HfTiV2O8 in Cm, -1.2% biaxial strain in the (010) plane / PET-OMat-S (machine-learned potential) / energy relative to the unstrained cell: 3.511 meV/atom / mean in-plane stress, positive in tension: -3.992 GPa
Fe2CoNi intermetallic in No. 123, +0.5% biaxial strain in the (001) plane / MACE-MPA-0 (machine-learned potential) / energy relative to the unstrained cell: 0.257 meV/atom / mean in-plane stress, positive in tension: 0.720 GPa
HgCdSTe in No. 25, +1% biaxial strain in the (001) plane, other dimensions held / Stillinger-Weber (force field) / energy relative to the unstrained cell: 1.836 meV/atom / mean in-plane stress, positive in tension: 1.000 GPa
HfZrC2 (hafnium zirconium carbide) in No. 123, -1.2% uniaxial strain along [001] / PET-MAD-S 1.6 (machine-learned potential) / energy relative to the unstrained cell: 2.594 meV/atom / uniaxial stress, positive in tension: -5.532 GPa
cubic aluminium arsenide, +2.4% uniaxial strain along [001], other dimensions held / GFN1-xTB (tight binding) / energy relative to the unstrained cell: 3.453 meV/atom / uniaxial stress, positive in tension: 2.099 GPa
Ag2PbO2 in C2/c, +1.5% biaxial strain in the (001) plane / vdW-DF-cx / energy relative to the unstrained cell: 0.915 meV/atom / mean in-plane stress, positive in tension: 0.587 GPa
Cd5S4Se in No. 160, -0.8% biaxial strain in the (10-10) plane / Stillinger-Weber (force field) / energy relative to the unstrained cell: 1.317 meV/atom / mean in-plane stress, positive in tension: -1.051 GPa
AuAg2PdIn intermetallic in No. 160, -2.4% biaxial strain in the (0001) plane / MACE-MPA-0 (machine-learned potential) / energy relative to the unstrained cell: 6.848 meV/atom / mean in-plane stress, positive in tension: -2.625 GPa
Li2WO4 in Fd-3m, +1.2% biaxial strain in the (001) plane / GGA-PBEsol / energy relative to the unstrained cell: 0.700 meV/atom / mean in-plane stress, positive in tension: 1.138 GPa
calcium titanosilicate in No. 15, +4.5% biaxial strain in the (100) plane / GGA-PBEsol / energy relative to the unstrained cell: 43.31 meV/atom / mean in-plane stress, positive in tension: 12.49 GPa
AlW2Mo3 intermetallic in No. 6, +2% biaxial strain in the (100) plane, other dimensions held / EAM (force field) / energy relative to the unstrained cell: 20.63 meV/atom / mean in-plane stress, positive in tension: 9.864 GPa
ZnCdSSe in No. 25, +0.8% biaxial strain in the (001) plane / Stillinger-Weber (force field) / energy relative to the unstrained cell: 1.026 meV/atom / mean in-plane stress, positive in tension: 0.861 GPa
rock-salt stannous selenide, +2.4% biaxial strain in the (110) plane / LDA / energy relative to the unstrained cell: 9.134 meV/atom / mean in-plane stress, positive in tension: 2.487 GPa
MgCdZn2S4 (magnesium cadmium zinc sulfide) in No. 156, +1.5% uniaxial strain along [11-20] / SevenNet-l3i5 (machine-learned potential) / energy relative to the unstrained cell: 0.919 meV/atom / uniaxial stress, positive in tension: 0.872 GPa
TaMo intermetallic in No. 65, +2.25% biaxial strain in the (100) plane, other dimensions held / PET-OMat-S (machine-learned potential) / energy relative to the unstrained cell: 24.85 meV/atom / mean in-plane stress, positive in tension: 9.977 GPa
Ga3P2As in No. 156, +1.6% biaxial strain in the (0001) plane, other dimensions held / GFN1-xTB (tight binding) / energy relative to the unstrained cell: 5.563 meV/atom / mean in-plane stress, positive in tension: 2.331 GPa
Au3Cu2Ag3 in P-4m2, -3% biaxial strain in the (001) plane / GGA-PBE / energy relative to the unstrained cell: 12.09 meV/atom / mean in-plane stress, positive in tension: -3.970 GPa
GeSi8C in No. 44, +3.38% shear strain between [010] and [100] / LDA / energy relative to the unstrained cell: 3.254 meV/atom / shear stress: 1.793 GPa
Mg2CdZnO4 (magnesium cadmium zinc oxide) in No. 6, +1.12% shear strain between [001] and [010] / AM05 / energy relative to the unstrained cell: 0.151 meV/atom / shear stress: 0.334 GPa
B1 lithium fluoride, +1% biaxial strain in the (001) plane / GGA-PBE / energy relative to the unstrained cell: 0.533 meV/atom / mean in-plane stress, positive in tension: 1.155 GPa
α-cristobalite germanium(IV) oxide in No. 92, +0.8% biaxial strain in the (110) plane / MACE-MPA-0 (machine-learned potential) / energy relative to the unstrained cell: 0.255 meV/atom / mean in-plane stress, positive in tension: 0.319 GPa
silicon(IV) oxide in No. 70, +3.6% uniaxial strain along [001] / SevenNet-l3i5 (machine-learned potential) / energy relative to the unstrained cell: 5.300 meV/atom / uniaxial stress, positive in tension: 3.560 GPa
rutile tin(IV) oxide in No. 136, -1% uniaxial strain along [001] / LDA / energy relative to the unstrained cell: 1.135 meV/atom / uniaxial stress, positive in tension: -3.005 GPa
GaAl2Sb3 (gallium aluminum antimonide) in No. 119, +1% uniaxial strain along [001], other dimensions held / MACE-MPA-0 (machine-learned potential) / energy relative to the unstrained cell: 0.681 meV/atom / uniaxial stress, positive in tension: 0.727 GPa